Calculated properties

* Fe5CoNi4 (P2/m): PBEsol lattice constant a 4.313 Å, lattice parameter b 2.461 Å, c-axis lattice parameter 10.24 Å, calculated density 8.859 g/cm³, average distance from each atom to its closest neighbor 2.461 Å, angle between the a and c axes of the conventional cell 98.69 °
* Na2KS3 (Amm2), uniaxial strain ∥ [100]: +2.25%: PBE lattice constant a 5.769 Å, lattice parameter b 13.63 Å, c-axis lattice parameter 7.980 Å, calculated density 1.918 g/cm³, average distance from each atom to its closest neighbor 2.564 Å, shortest S–X distance (X in the first shell) 2.141 Å
* Ti2SiGe (C2/m): r²SCAN lattice constant a 4.400 Å, lattice parameter b 3.669 Å, c-axis lattice parameter 7.562 Å, calculated density 5.359 g/cm³, average distance from each atom to its closest neighbor 2.610 Å, angle between the a and c axes of the conventional cell 94.30 °
* FeNiB2 (Pmn21), uniaxial strain ∥ [100]: +1.5%: PBE lattice constant a 3.118 Å, lattice parameter b 5.155 Å, c-axis lattice parameter 3.954 Å, calculated density 7.114 g/cm³, average distance from each atom to its closest neighbor 1.972 Å, shortest Ni–X distance (X in the first shell) 2.127 Å
* Cd4Zn2Se3Te3 (Cm), uniaxial strain ∥ [010]: -1.2%: PBE lattice constant a 16.44 Å, lattice parameter b 4.361 Å, c-axis lattice parameter 10.63 Å, calculated density 5.432 g/cm³, average distance from each atom to its closest neighbor 2.627 Å, shortest Zn–X distance (X in the first shell) 2.473 Å
* In2PSb (P-4m2): PBEsol lattice constant a 4.382 Å, c-axis lattice parameter 6.208 Å, calculated density 5.327 g/cm³, average distance from each atom to its closest neighbor 2.643 Å
* RbLiH2O2 (Pm): PBEsol lattice constant a 4.494 Å, lattice parameter b 3.602 Å, c-axis lattice parameter 5.219 Å, calculated density 2.550 g/cm³, average distance from each atom to its closest neighbor 1.405 Å, angle between the a and c axes of the conventional cell 102.9 °
* tetragonal La2CoO4 (I4/mmm), +1% (110) biaxial strain: PBE lattice constant a 3.822 Å, c-axis lattice parameter 12.96 Å, calculated density 7.028 g/cm³, average distance from each atom to its closest neighbor 2.163 Å, shortest La–X distance (X in the first shell) 2.369 Å, maximum distance from La to its first-shell neighbors 2.786 Å
* KLuSn2O6 (P4/mmm): PBEsol lattice constant a 3.995 Å, c-axis lattice parameter 8.076 Å, calculated density 7.053 g/cm³, average distance from each atom to its closest neighbor 2.160 Å
* AuSn2Sb2 (C222), uniaxial strain ∥ [100]: -1.5%: r²SCAN lattice constant a 6.314 Å, lattice parameter b 12.46 Å, c-axis lattice parameter 6.690 Å, calculated density 8.559 g/cm³, average distance from each atom to its closest neighbor 2.826 Å, shortest Sb–X distance (X in the first shell) 2.826 Å
* Cd3SeTe2 (P3m1), uniaxial strain ∥ [0001]: -1%: r²SCAN lattice constant a 4.551 Å, c-axis lattice parameter 22.06 Å, calculated density 5.635 g/cm³, average distance from each atom to its closest neighbor 2.744 Å, shortest Te–X distance (X in the first shell) 2.809 Å, maximum distance from Te to its first-shell neighbors 2.838 Å
* InFeO3 (Cmcm): PBE+U lattice constant a 3.386 Å, lattice parameter b 5.857 Å, c-axis lattice parameter 12.35 Å
* ZnPtO3 (Cmcm), at 4 gigapascals: r²SCAN lattice constant a 3.032 Å, lattice parameter b 9.465 Å, c-axis lattice parameter 7.037 Å, calculated density 10.15 g/cm³, average distance from each atom to its closest neighbor 2.016 Å, shortest Zn–X distance (X in the first shell) 2.028 Å
* CoPdNi2 (C2/m), uniaxial strain ∥ [100]: +1%: PBE lattice constant a 8.563 Å, lattice parameter b 2.599 Å, c-axis lattice parameter 4.464 Å, calculated density 9.624 g/cm³, average distance from each atom to its closest neighbor 2.519 Å, shortest Co–X distance (X in the first shell) 2.522 Å
* MoV3O8 (C2/m), +0.75% (001) biaxial strain: r²SCAN lattice constant a 9.288 Å, lattice parameter b 5.812 Å, c-axis lattice parameter 4.563 Å, calculated density 5.081 g/cm³, average distance from each atom to its closest neighbor 1.935 Å, shortest V–X distance (X in the first shell) 1.929 Å
* SnPtS4 (P3m1): PBE+D3(BJ) lattice constant a 3.610 Å, c-axis lattice parameter 10.92 Å, calculated density 5.954 g/cm³, average distance from each atom to its closest neighbor 2.484 Å, shortest S–X distance (X in the first shell) 2.401 Å, maximum distance from S to its first-shell neighbors 2.568 Å
* wurtzite indium(III) nitride: LDA lattice constant a 3.498 Å, c-axis lattice parameter 5.654 Å, calculated density 7.139 g/cm³, average distance from each atom to its closest neighbor 2.133 Å, shortest N–X distance (X in the first shell) 2.133 Å, maximum distance from N to its first-shell neighbors 2.141 Å; vs experimental value: a = 3.533, c = 5.692 Å, density 6.88 g/cm³ (wurtzite, 300 K)
* chalcopyrite InGaP2 (I-42d), -3% (001) biaxial strain: PBEsol lattice constant a 5.497 Å, c-axis lattice parameter 11.58 Å, calculated density 4.678 g/cm³, average distance from each atom to its closest neighbor 2.384 Å, shortest Ga–X distance (X in the first shell) 2.341 Å, maximum distance from Ga to its first-shell neighbors 2.342 Å
* In3GaPSb3 (Pmm2): PBE lattice constant a 4.488 Å, lattice parameter b 4.519 Å, c-axis lattice parameter 12.71 Å, calculated density 5.222 g/cm³, average distance from each atom to its closest neighbor 2.723 Å, shortest In–X distance (X in the first shell) 2.654 Å
* Mg2InVO6 (Cc): PBE lattice constant a 11.11 Å, lattice parameter b 8.044 Å, c-axis lattice parameter 5.913 Å, calculated density 4.177 g/cm³, average distance from each atom to its closest neighbor 1.910 Å, angle between the a and c axes of the conventional cell 110.9 °
* Zr4Mn2In5 (P2/m): PBE lattice constant a 7.580 Å, lattice parameter b 3.361 Å, c-axis lattice parameter 9.126 Å, angle between the a and c axes of the conventional cell 95.10 °
* AlSbO4 (aluminum antimonate) (P3121), at 1.5 gigapascals: PBE lattice constant a 5.188 Å, c-axis lattice parameter 11.87 Å, calculated density 3.831 g/cm³, average distance from each atom to its closest neighbor 1.787 Å, shortest Sb–X distance (X in the first shell) 1.886 Å, maximum distance from Sb to its first-shell neighbors 1.895 Å
* SnHfSiO6 (P2): PBEsol lattice constant a 5.596 Å, lattice parameter b 6.310 Å, c-axis lattice parameter 5.710 Å, calculated density 3.889 g/cm³, average distance from each atom to its closest neighbor 1.760 Å, angle between the a and c axes of the conventional cell 116.9 °
* half-Heusler MnPdSb (F-43m), magnetic ordering: ferromagnetic: PBE lattice constant a 6.218 Å, calculated density 7.821 g/cm³, average distance from each atom to its closest neighbor 2.693 Å; vs experimental value: MnPdSb (C1_b half-Heusler, F-43m): a = 6.246 Å (298 K)
* WNb3S8 (P-6m2): PBE+D3(BJ) lattice constant a 3.262 Å, c-axis lattice parameter 23.91 Å, calculated density 5.418 g/cm³, average distance from each atom to its closest neighbor 2.449 Å, shortest S–X distance (X in the first shell) 2.429 Å, maximum distance from S to its first-shell neighbors 2.459 Å
* In2Al2AsPSb2 (Pmm2): PBE lattice constant a 4.301 Å, lattice parameter b 4.362 Å, c-axis lattice parameter 12.28 Å, calculated density 4.564 g/cm³, average distance from each atom to its closest neighbor 2.584 Å, shortest In–X distance (X in the first shell) 2.625 Å
* HfZrN2 (P-6m2): r²SCAN lattice constant a 3.160 Å, c-axis lattice parameter 21.81 Å, calculated density 10.49 g/cm³, average distance from each atom to its closest neighbor 2.269 Å, shortest N–X distance (X in the first shell) 2.256 Å, maximum distance from N to its first-shell neighbors 2.299 Å
* alpha-lead monoxide (P4/nmm), -1.5% (001) biaxial strain: rev-vdW-DF2 lattice constant a 3.972 Å, c-axis lattice parameter 5.159 Å, calculated density 9.106 g/cm³, average distance from each atom to its closest neighbor 2.327 Å, shortest O–X distance (X in the first shell) 2.327 Å, maximum distance from O to its first-shell neighbors 2.327 Å; vs experimental value: unstrained PbO (litharge, P4/nmm): density 9.36 g/cm³; unstrained PbO (red, B10 type, P4/nmm): a = 3.99, c = 5.02 Å
* In3PAsSb (Cm), +1.2% (100) biaxial strain: PBEsol lattice constant a 14.35 Å, lattice parameter b 4.395 Å, c-axis lattice parameter 6.215 Å, calculated density 5.377 g/cm³, average distance from each atom to its closest neighbor 2.617 Å, shortest Sb–X distance (X in the first shell) 2.789 Å
* Ga5PAs2Sb2 (R3m), at 1.5 gigapascals: PBE lattice constant a 4.127 Å, c-axis lattice parameter 50.66 Å, calculated density 5.154 g/cm³, average distance from each atom to its closest neighbor 2.476 Å, shortest As–X distance (X in the first shell) 2.461 Å, maximum distance from As to its first-shell neighbors 2.510 Å
* Ti2Ga (P63/mmc): LDA lattice constant a 4.430 Å, c-axis lattice parameter 5.309 Å, calculated density 6.089 g/cm³, average distance from each atom to its closest neighbor 2.590 Å, shortest Ga–X distance (X in the first shell) 2.558 Å, maximum distance from Ga to its first-shell neighbors 2.882 Å; vs experimental value: a = 4.51, c = 5.5 Å (B8_2)
* Ba3Ti2SnO9 (Cmmm), +0.75% (010) biaxial strain: PBEsol lattice constant a 5.735 Å, lattice parameter b 17.00 Å, c-axis lattice parameter 4.068 Å, calculated density 6.450 g/cm³, average distance from each atom to its closest neighbor 2.153 Å, shortest Ba–X distance (X in the first shell) 2.752 Å